DFT results

formula & system & theory & result \\
\hline
reactant complex of the gas-phase reaction Al(CH3CH(CH3)O)(CH3)2 + Si(OCH3)(OSiH3)3 → Al(OSi(OSiH3)3)(CH3)2 + CH3CH(CH3)OCH3 & singlet; second reactant: a molecular model of a methoxy group; surface modeled: silica & ωB97X-D3(BJ) & Al-O distance (bond that the reaction breaks) 1.77 Å; Al-O Mayer bond order (bond that the reaction breaks) 0.84; C-O distance (bond that the reaction breaks) 1.44 Å; C-O Mayer bond order (bond that the reaction breaks) 0.82; Al-O distance (bond that the reaction forms) 1.96 Å; Al-O Mayer bond order (bond that the reaction forms) 0.45 \\
gaseous AlOF2⁻ & singlet, anion of: difluorooxoaluminium & ωB97X-D3(BJ) & Al-O distance 1.629 Å; Al-F distance (center to ligand) 1.699 Å; F-Al-F angle 103 degrees; F-Al-O angle 128 degrees \\